Simulation summary

According to r²SCAN, a Ga atom (bonded to 4 O; 3.39 Å from the defect) at an O vacancy (charge +2; the missing O was bonded to 1 In and 2 Ga; nearest metals Ga at 2.6 Å, In at 2.6 Å, Ga at 2.8 Å, Ga at 3.0 Å and Ga at 3.2 Å) in amorphous oxide with a metal composition of In:Ga:Zn = 1:4:1 (remark: such values missed their lab check; a learned potential made the glass) has a ⁷¹Ga quadrupole coupling constant (C_Q) of 15.8 MHz and an EFG asymmetry parameter η of 0.32.

According to LAK ΔSCF on r²SCAN geometries, an O atom (neighbours Ga at 1.85 Å (which has 4 O), Ga at 1.86 Å (4 O), In at 2.18 Å (6 O)) in In-Ga-O in the amorphous phase (In:Ga at. ratio 1:5) (quenched sample no. 6, free of defects) (remark: not checked against measurements; a learned potential made the glass) has an O 1s BE shift vs. mean O BE of the defect-free film of -0.35 eV.

According to HSE06, Zn on Sn's site in rutile SnO2 (P42/mnm) (net spin 1 μB at charge -1 and 0 μB at charge -2) (remark: such values missed their lab check) has a reorganization energy in charge state -1, from the optimized geometry of charge state -2 of 0.79 eV, a dimensionless Huang–Rhys coupling constant S for the defect relaxing in charge state -1 from its charge -2 geometry of 23, an effective vibrational energy ħΩ of the charge -1 state along the -1/-2 configuration coordinate of 26 meV, a reorganization energy in charge state -2, from the optimized geometry of charge state -1 of 1.29 eV, a dimensionless Huang–Rhys coupling constant S for the defect relaxing in charge state -2 from its charge -1 geometry of 37 and an effective vibrational energy ħΩ of the charge -2 state along the -1/-2 configuration coordinate of 30 meV.

At the r²SCAN level, hafnium carbide (#225) (under [110] uniaxial tensile stress) (remark: past the first instability in r2SCAN) shows a transverse strain along [001] at 32.5% tensile strain of -5.1 % and a transverse strain along [001] at 35% tensile strain of -5.1 %.

According to LDA, polar orthorhombic Hf0.5Zr0.5O2 (space group Pca2_1) with 3.12% of the cations replaced by La and 1.56% of the anions replaced by F (cell relaxed to zero stress, single Zr16Hf15LaO63F SQS, all units switched together through Pbcm, oxygen penetrating the cation planes) (remark: the same calculation in r2SCAN+rVV10 missed its lab check; real films switch at far lower fields) has an intrinsic coercive field from max. dE/dP along the path, forward switching of 16.5 MV/cm and an intrinsic coercive field from max. dE/dP along the path, backward switching of 16.6 MV/cm.

At the GGA-PBEsol level, a 3-atom Zn cluster on the bare (001) surface of tetragonal, β-Mo2N-type W2N (lowest-energy structure found, unreacted with the surface) (remark: the same calculation in r2SCAN+rVV10 missed its lab check; the surface is metastable, as it has a lower form) shows an energy gain per atom on clustering of isolated adatoms (positive if clustering is favourable) of -0.08 eV, an adatom detachment energy (one atom, final state an isolated adatom) of 0.34 eV, a ΔE per atom relative to bulk metal of -0.35 eV and an Eb = (E_slab + n E_atom − E_cluster/slab)/n of 1.93 eV.

At the optB86b-vdW on r²SCAN geometries level, niobium-site iron in niobium diboride (#191) (remark: not checked against measurements) shows a defect formation energy of dissolved Fe, chemical potentials fixed by bulk Fe and bulk Nb of 2.11 eV.

At the ωB97M-V/SMD//B3LYP-D4 level, the third transition state in the aqueous cleavage of the Ge-O bond of Ge(GeH3)(OH)2-OGeH3 (a cluster model of germanium's native oxide) by HF with H3O⁺ (3 further explicit waters, etchant at 1 mol/L, its parts already together, associative path; at this point: Ge-O breaks) shows a Wiberg bond order (WBO) of the germanium–oxygen bond to the leaving group of 0.05, an IAO partial charge of the central Ge of 1.39 e and an IAO partial charge of the leaving oxygen atom of -0.87 e.

At the r²SCAN+rVV10 level, a Pca2_1 Hf0.5Zr0.5O2(111) ferroelectric capacitor with Pt(111) electrodes under short-circuit boundary conditions (6 cation planes thick, ordered alloy, fcc Pt strained to fit the film, abrupt single-domain model, polarization counted from cubic fluorite, with 1 O removed for each outermost cation at its top interface, polarized toward the top interface, planes counted from the interface that the polarization points away from) (remark: not checked against measurements; an electrode reconstructed; the film became polar in the plane at an interface) shows an average Bader charge of the cations in cation plane 1 of 2.62 e, an average Bader charge of the cations in cation plane 2 of 2.67 e, an average Bader charge of the cations in cation plane 3 of 2.67 e, an average Bader charge of the cations in cation plane 4 of 2.67 e, an average Bader charge of the cations in cation plane 5 of 2.67 e and an average Bader charge of the cations in cation plane 6 of 2.24 e.

According to r²SCAN, silicon-site magnesium next to interstitial fluorine in 4H-silicon carbide (at a hexagonal (h) Si lattice site, total spin moment 1 μB in the -2 charge state and 0 μB in the -3 charge state) (remark: one charge is never the lowest (negative U); the pair isn't bound at some charges; such values missed their lab check) has a reorganization energy in charge state -2, from the optimized geometry of charge state -3 of 0.43 eV, a dimensionless Huang–Rhys coupling constant S for the defect relaxing in charge state -2 from its charge -3 geometry of 8.0, an effective vibrational energy ħΩ of the charge -2 state along the -2/-3 configuration coordinate of 47 meV, a reorganization energy in charge state -3, from the optimized geometry of charge state -2 of 0.67 eV, a dimensionless Huang–Rhys coupling constant S for the defect relaxing in charge state -3 from its charge -2 geometry of 11 and an effective vibrational energy ħΩ of the charge -3 state along the -2/-3 configuration coordinate of 58 meV.

According to r²SCAN, zinc-site silver next to zinc-site silicon in wurtzite zinc oxide (lowest-energy structure taken separately for each charge) (remark: not checked against measurements) has a lowest eigenvalue of the elastic dipole tensor in charge state +2, with the Fermi level at the VBM (positive for lattice expansion) of 3.2 eV, a second-largest principal value of the elastic dipole tensor Pij at q = +2 with the Fermi level at the valence band edge (positive sign for expansion) of 7.6 eV and a P_max(q = +2, EF = E_VBM), largest eigenvalue of the elastic dipole tensor (positive = expansion) of 10.7 eV.

At the r²SCAN+rVV10 level, an isolated Re adatom on Ir(111) (no chemical reaction with the support) (remark: this method missed its lab check) shows an energy released on adsorbing a free atom from vacuum (positive if exothermic) of 5.55 eV.

According to GGA-PBEsol, (Na, Nb) co-substituted perovskite BaTiO3 (1 Na on Ba sites and 1 Nb on Ti sites per 8 formula units) (single stress-free SQS, space group R3m, pseudocubic axes a ≤ b ≤ c, single-domain response at 0 K and constant strain) (remark: the same calculation in r2SCAN+rVV10 missed its lab check; the cell is polar, so this may be a frozen ferroelectric's response) has a large-signal εr (E ∥ c, ±1 MV/cm) of 74.6, a P_ind (1 MV/cm, c axis, stiffer polarity) of 5.12 μC/cm², an energy storage density at 1 MV/cm in the stiffer direction along the c axis of 2.41 J/cm³, a P(1 MV/cm) − P(0) along c in the softer sense of 7.92 μC/cm² and a capacitive energy density at a c-axis field of 1 MV/cm (dielectrically softer polarity) of 4.28 J/cm³.

At the TASK on r²SCAN geometries level, BP (space group F-43m) doped with S to 1.3×10²¹ cm⁻³ (3.12% substitution of P) (periodically repeated neutral dopants, lattice constants fixed at the undoped r2SCAN values, no SOC) (remark: the same calculation in HSE06 missed its lab check) shows a theoretical ΔEg on doping (host-like band edges) of -0.008 eV.

According to ωB97M-V/SMD//B3LYP-D4, the third transition state in the aqueous cleavage of the Al-O bond of Al(OH)2(H2O)-OAl(OH)2(H2O) (a cluster model of Al2O3) by H2O2, with the O-O bond of H2O2 kept intact (3 further explicit waters, etchant at 1 mol/L, a path on which the metal first binds the new group; at this point: Al-O breaks and H transfer) has a Wiberg bond order (WBO) of the aluminum–oxygen bond to the leaving group of 0.13, an IAO partial charge of the central Al of 1.51 e and an IAO partial charge of the leaving oxygen atom of -0.88 e.

At the HSE06 level, interstitial copper in diamond cubic silicon (#227) (charge 0, spin 1/2, about Td symmetry, nucleus: Si with 4 Si at 2.36 Å, 7.09 Å from the atom with the most spin, mean of 4 alike) (remark: probably depends on the cell's size) shows a Voronoi atomic spin population ρ of 0.002 electrons and a local s-channel spin population (PAW-sphere projection) of 0.001 electrons.

According to HSE06, a near-interface H_i at the InP(001)/pseudomorphic In0.5Ga0.5As interface (distance 1.1 Å into InP from interface 1, bonding: 1 P at q = +1, 2 In at q = -1) (remark: one site in one model; its depth differs with its charge; this method missed its lab check) has an effective correlation energy U_eff at charge state 0 of -0.59 eV.

At the r²SCAN level, an O atom (bonded to 3 In and 1 Zn; 2.17 Å from the defect) at interstitial H (charge +1; as a hydroxyl; nearest metals Zn at 2.4 Å, Zn at 2.5 Å, In at 2.7 Å, In at 2.7 Å and Zn at 3.0 Å) in amorphous In-Zn oxide (In:Zn = 1:2) (remark: such values missed their lab check; a learned potential made the glass) shows a nuclear quadrupole coupling constant C_Q of ¹⁷O of 1.92 MHz and an EFG asymmetry parameter η of 0.84.

At the rev-vdW-DF2 level, an ordered monolayer of the thiol C10H5F17S (R-SH → RS* + H*, R = 1H,1H,2H,2H-perfluorodecyl, H* on a surface anion) on bare MgO(100) (3.25 molecules per nm², 2 per cell) (remark: protons moved, so the layer isn't quite the equation's product) shows a n(gauche) for the tail bonds of 0 per cell, an average number of molecule–surface bonds of 1 per molecule and an average S–Mg bond length (molecule–surface) of 2.70 Å.

At the r²SCAN level, oxygen-site carbon next to oxygen-site carbon in α-alumina (lowest-energy structure taken separately for each charge) (remark: not checked against measurements) shows a lowest eigenvalue of the elastic dipole tensor in charge state +2, with the Fermi level at the VBM (positive for lattice expansion) of 7.4 eV, a second-largest principal value of the elastic dipole tensor Pij at q = +2 with the Fermi level at the valence band edge (positive sign for expansion) of 15.2 eV and a P_max(q = +2, EF = E_VBM), largest eigenvalue of the elastic dipole tensor (positive = expansion) of 31.2 eV.

According to BEEF-vdW on rev-vdW-DF2 geometries, an ordered monolayer of the phosphonic acid C11H25O4P (R-PO(OH)2 → RPO3H* + H*, R = 11-hydroxyundecyl, H* on a surface anion) on pristine (110) surface of rutile TiO2 (grafting density 3.49 molecules/nm², 2 per simulation cell) (remark: not checked against measurements; sensitive to the slab's thickness; protons moved, so the layer isn't quite the equation's product) has a per-molecule reaction energy ΔEr (from the uncoated surface and gaseous reactant, ΔEr < 0 favorable) of -2.52 eV.

According to DD-RSH-CAM, germanium-site boron in hexagonal germanium dioxide (remark: this charge state isn't settled) has a minimum B–O interatomic distance in charge state +1 of 1.31 Å and a B displacement from the ideal lattice site, charge state +1 of 0.61 Å.

At the r²SCAN level, one additional He atom incorporated in an amorphous TaN matrix (in one cell, at the most stable site, with nearby atoms N 2.16, N 2.30, N 2.33, N 2.41, Ta 2.49, Ta 2.65, Ta 2.97, Ta 3.01, Ta 3.06, Ta 3.09 Å away) (remark: a learned potential made the glass) shows a He vibrational frequency (frozen host, lowest of three modes) of 244 cm-1, a middle of the three He normal-mode frequencies in a rigid host of 429 cm-1 and a highest of the three He vibrational frequencies with host atoms fixed of 617 cm-1.

At the r²SCAN+rVV10//rev-vdW-DF2 level, the surface reaction SiH2Cl2* → SiHCl2* + H* on silicon-terminated NiSi2(111) precovered with 5.2 CH2CHCH2/nm² (slab cell with a surface area of 1.15 nm²) (remark: the same calculation in rev-vdW-DF2 missed its lab check on clean surfaces' barriers; the layer has a lower arrangement that the search missed; the barrier may be too high, as the path starts above the reactants' lowest state; the surface itself rearranges; the layer rearranges into a higher form than its reference, and a lower one may exist; the search may have missed a lower arrangement of the layer) shows an ETS − E(gas-phase reactant) of 1.33 eV and a ΔEa,app (covered − clean), with gas-phase reference states of 1.14 eV.